formula & symmetry & method & remark & ΔE_mix vs. Fm-3m Ba2CaRuO6 and Fm-3m Sr2CaRuO6 [meV per atom] \\
\hline
BaSrCaRuO6 & F-43m & r2SCAN & not the ground state; doubtful: the cell and its end members may not have kept one structure & 3.518 \\